First-principles data

Task: estimate the DFT (r2SCAN) result for ZnMgO2 in P3m1, no. 156 (at 300 K).
Answer: κ_lat (a axis) 10 W/mK, phonon thermal conductivity along b 10 W/mK and lattice thermal conductivity along the c axis 8.1 W/mK

Q: What does DFT (r2SCAN) give for BiTeO4 in Cc, no. 9?
A: The peak electromechanical coupling k² of the shear thickness mode is 24.1 %, the largest thin-film piezoelectric coefficient e_31,f is 3.99 C/m² and the maximum piezoelectric energy-harvesting figure of merit (FOM) is 40.9 GPa.

Task: estimate the DFT (r2SCAN) result for TaMg2N3 in Cmc21, no. 36.
Answer: root mean square displacement (RMSD) of N along the crystallographic a axis at 298 K 0.073 angstrom, r.m.s. amplitude of vibration of nitrogen parallel to the b axis at 298 K 0.072 angstrom and r.m.s. amplitude of thermal vibration of N along the c-axis at T = 298 K 0.083 angstrom

Task: estimate the r²SCAN + SOC result for electrons in Ag(XeF2)2(PF6) in I4/mcm.
Answer: thermoelectric power at 300 K and a carrier density of 1e+18 cm⁻³ -588 uV/K, thermoelectric power at 300 K and a carrier density of 1e+19 cm⁻³ -391 uV/K, thermoelectric power at 300 K and a carrier density of 1e+20 cm⁻³ -206 uV/K and thermoelectric power at 300 K and a carrier density of 1e+21 cm⁻³ -83 uV/K